DFT results

formula & space group & method & remark & result \\
\hline
BeGeN$_2$ & P4$_1$2$_1$2, no. 92 & r²SCAN & - & volumetric mass density 4.72 g cm⁻³; ΔE vs. competing phases 49 meV per atom; energy of cohesion 5.01 eV per atom \\
titanium phosphide Ti$_3$P & Pnma, no. 62 & r²SCAN & - & net spin moment 0.00 μ_B/atom \\
Ti$_2$Ir$_5$Ga intermetallic & P4/mmm, no. 123 & r²SCAN & - & shear elastic modulus 137 GPa; Young modulus 353 GPa \\
Fm-3m SrO(100) on top of Pnna GeAsSe(001) & - & r²SCAN+rVV10 with HSE06 band edges & - & band offset VBM(SrO) − VBM(GeAsSe) 0.933 eV; band offset CBM(SrO) − CBM(GeAsSe) 3.43 eV \\
Ru(10-10)/monolayer phosphorene contact & - & r²SCAN+rVV10 with HSE06 band edges & the sheet didn't stay whole; this method failed a lab check: a barrier's change between two contacts, against spectra & barrier height Φ$_{Bn}$ 0.548 eV; barrier height Φ$_{Bp}$ 0.969 eV \\
Fm-3m NaBr(100)/Fm-3m PbS(100) stack, coincidence cell 2 & - & r²SCAN+rVV10 & - & work of separation (WoS) 0.268 J m-2; shortest interfacial contact distance 3.15 Å; interfacial dipole energy -0.109 eV \\
P-3m1 La$_2$O$_2$S(01-11) on top of I4mm BaSrTi$_2$O$_6$(110) [perovskite (100)] & - & r²SCAN+rVV10 with HSE06 band edges & - & band offset VBM(La$_2$O$_2$S) − VBM(BaSrTi$_2$O$_6$) 1.25 eV; band offset CBM(La$_2$O$_2$S) − CBM(BaSrTi$_2$O$_6$) 2.03 eV \\
Fm-3m BaF$_2$(111) on top of Fm-3m SnTe(111) & - & r²SCAN+rVV10 with HSE06 band edges & - & band offset VBM(BaF$_2$) − VBM(SnTe) -5.25 eV; band offset CBM(BaF$_2$) − CBM(SnTe) 3.33 eV \\
PbGa4O8 & C2/m & derived from HSE06 and from an estimate of the branch point (r²SCAN+rVV10) & - & shifted branch-point energy relative to the conduction band minimum 0.40 eV \\
P212121 BaSiO3(001) on Fm-3m LiI(110) & - & r²SCAN+rVV10 & - & work of separation (WoS) 0.634 J m-2; shortest interfacial contact distance 1.80 Å; interfacial dipole energy -1.66 eV \\
Ir(001)–tetragonal zirconia-structured ZrO$_2$(101) interface & - & r²SCAN+rVV10 with HSE06 band edges & - & barrier height Φ$_{Bn}$ 2.35 eV \\
P4/nmm SrHCl(001)/P4/nmm PrOI(001) stack & - & r²SCAN+rVV10 & - & work of separation (WoS) 0.332 J m-2; shortest interfacial contact distance 3.70 Å; interfacial dipole energy 0.316 eV \\
a-Ba$_{0.5}$Ti$_{0.5}$O$_{0.91}$N$_{0.39}$/4H-SiC & - & dielectric-dependent PBE0 & a learned potential made the glass & calculated band gap of the dielectric 4.23 eV \\
Im-3m Fe(110) on Pm-3m FeCo(110), fit 2 & - & r²SCAN+rVV10 & - & work of separation (WoS) 5.43 J m-2; shortest interfacial contact distance 2.43 Å; contact potential difference (CPD) 0.0303 eV \\
W(110) on YAlO3(100) (orthorhombic perovskite structure) & - & r²SCAN+rVV10 & this method failed a lab check: a work of adhesion's change between two substrates & interfacial cleavage energy 1.79 J m-2; min(W$_{sep}$, 2γ_metal) 1.79 J m-2; contact angle (CA) 123 deg \\
Fm-3m Ca(111)/Fm-3m CaO(100) stack & - & r²SCAN+rVV10 & this method failed a lab check: work of separation & work of separation (WoS) 0.549 J m-2 \\